First-principles data

Formula  System  Method  Remark  Result
free-standing (112) slab of tetragonal (P42/nmc) ZrO2 with 8 cation layers  indexed with a = 3.6 Å, b = 3.6 Å, c = 5.2 Å, no adsorbates  HSE06 on r²SCAN+rVV10 geometries  not checked against measurements; it may have no barrier to the lower form; only metastable; the k-mesh can miss a band edge  electron affinity (from the bulk band edge, mean of both faces) 2.08 eV
free-standing (100) slab of polar orthorhombic (Pca21) Hf0.5Zr0.5O2 with 6 cation layers  c as the polar axis, Hf layers alternating with Zr layers, each surface carrying 2 adsorbed H2O per 26 Å²  r²SCAN+rVV10  not checked against measurements; sensitive to the arrangement of H; the k-mesh can miss a band edge  electron affinity (from the bulk band edge, polarization's negative face) 1.95 eV
free-standing (101) slab of polar orthorhombic (Pca21) HfO2 with 10 cation layers  polar axis along c, clean surfaces  one-shot HSE06 on r²SCAN+rVV10 orbitals and geometries  not checked against measurements; it may have no barrier to the lower form; only metastable; the k-mesh can miss a band edge  electron affinity (polarization's positive face) 1.61 eV